First-principles data

When a sheet of TaPtS3Se (space group Pm) (1 layer) is calculated with r2SCAN, the work function is 5.0 eV. We ran PBEsol on the (11-20) surface plane of 6R-calcium disilicide (slab thickness = 7.7 Å) and found that its work function is 3.6 eV. We ran r2SCAN on the (0001) surface plane of Cu3 Sn1 (space group P6_3/mmc) (slab thickness = 6.4 Å) and found that its work function is 4.6 eV. We ran LDA on the (110) surface plane of L10 NiCu (slab thickness = 10.5 Å) and found that its work function is 5.2 eV.